First-principles data

We ran r2SCAN-D4//ωB97X-D3(BJ) on gas-phase SiCl<sub>2</sub>(OSiH<sub>3</sub>) fragmenting into SiCl(OSiH<sub>3</sub>) and atomic chlorine (remark: not checked against measurements) and found that its bond cleavage energy at 0 K is 3.09 eV.
When the reaction CoCl<sub>2</sub>(AsH<sub>3</sub>)(g) → CoCl<sub>2</sub>(g) + AsH<sub>3</sub>(g) is calculated with PBE0-D3(BJ)//ωB97X-D3(BJ) (remark: not checked against measurements), the bond cleavage energy at 0 K is 0.60 eV.
We ran B2GP-PLYP-D3(BJ)//ωB97X-D3(BJ) on gas-phase CoCl<sub>2</sub>(C<sub>2</sub>H<sub>4</sub>) fragmenting into CoCl(C<sub>2</sub>H<sub>4</sub>) and atomic chlorine (remark: not checked against measurements; spin-contaminated) and found that its bond cleavage energy at 0 K is 3.00 eV.
We ran PBE0-D3(BJ)//ωB97X-D3(BJ) on the gas-phase dissociation Mg(vinyl)Cl → MgCl + C2H3 (remark: not checked against measurements) and found that its bond cleavage energy at 0 K is 2.86 eV.
When the gas-phase dissociation Hf(OEt)2 → Hf(OEt) + OEt is calculated with PBE0-D3(BJ)//ωB97X-D3(BJ) (remark: not checked against measurements; a structure keeps a stray imaginary mode), the bond cleavage energy at 0 K is 4.96 eV.
When the gas-phase dissociation SiEtF2 → SiEtF + F is calculated with CCSD(T)//ωB97X-D3(BJ) (remark: not checked against measurements), the bond cleavage energy at 0 K is 5.19 eV.
We ran PBE0-D3(BJ)//ωB97X-D3(BJ) on the gas-phase dissociation HfF4(SMe2) → HfF4 + Me2S (remark: not checked against measurements) and found that its bond cleavage energy at 0 K is 0.75 eV.
We ran ωB97M-V//ωB97X-D3(BJ) on the gas-phase dissociation MnCp(OH) → MnCp + OH (remark: not checked against measurements) and found that its bond cleavage energy at 0 K is 4.26 eV.
When the gas-phase dissociation AsH2(OtBu) → AsH2 + OtBu is calculated with B2GP-PLYP-D3(BJ)//ωB97X-D3(BJ) (remark: not checked against measurements), the bond cleavage energy at 0 K is 2.85 eV.
When gas-phase GeCl<sub>3</sub>(NSi<sub>2</sub>H<sub>6</sub>) fragmenting into GeCl<sub>2</sub>(NSi<sub>2</sub>H<sub>6</sub>) and atomic chlorine is calculated with ωB97M-V//ωB97X-D3(BJ) (remark: not checked against measurements), the bond cleavage energy at 0 K is 3.89 eV.
When the gas-phase dissociation ZnMe(CF3) → Zn(CF3) + CH3 is calculated with CCSD(T)//ωB97X-D3(BJ) (remark: not checked against measurements), the bond cleavage energy at 0 K is 3.26 eV.
When the gas-phase dissociation TiPhCl3 → TiPhCl2 + Cl is calculated with PBE0-D3(BJ)//ωB97X-D3(BJ) (remark: not checked against measurements), the bond cleavage energy at 0 K is 4.12 eV.